DFT results

Formula & Space group & Case & Functional & Remark & Result \\
\hline
LuNpON & Pmma & - & r2SCAN & - & volume 16.8 Å³/atom \\
filled skutterudite CeFe4P12 & - & T/K = 600 & r2SCAN & - & four phonon percent of heat carrying phonons scattering 8 \\
YbPo & Fm-3m & holes & HSE06 + SOC & - & highest power factor over relaxation time (300 K) 3.4 ×10¹⁰ W/(m K² s); highest power factor over relaxation time (600 K) 8.8 ×10¹⁰ W/(m K² s) \\
PdIn6 & P4/mmm, no. 123 & - & r2SCAN & - & energy above hull 73 meV/atom \\
Rb2Na2OsO6 & C2/m, no. 12 & - & r2SCAN & - & field gradient Vzz (Os) 3.75 ×10²¹ V/m²; field gradient's asymmetry (Os) 0.38; quadrupole coupling size (Os) 77.9 MHz; highest NQR line (Os) 39.9 MHz \\
CoV3O8 & P1, no. 1 & - & r2SCAN+U & - & electron mass (at 5° from a) 2.4 m_e; electron mass (at 21° from [1−11]) 6.0 m_e; electron mass (at 18° from [1−1−1]) 15 m_e \\
H-type lanthanum disilicate & P-1, no. 2 & electrons as charge carriers & r2SCAN + SOC & The electrons are so heavy that they may hop rather than move in bands, which the calculation assumes & highest power factor over relaxation time (600 K) 0.53 ×10¹⁰ W/(m K² s); highest power factor over relaxation time (900 K) 0.44 ×10¹⁰ W/(m K² s) \\
HfAs8O18 & C2/c, no. 15 & substitutional sulfur impurity at the oxygen site, at (0.2, 0.44, 0.56), Wyckoff 8f, defect E_form minimized over allowed chemical potentials & r2SCAN with HSE06 band edges & further charges may be stable & formation energy with Fermi level at valence band top (charge +3) 0.48 eV \\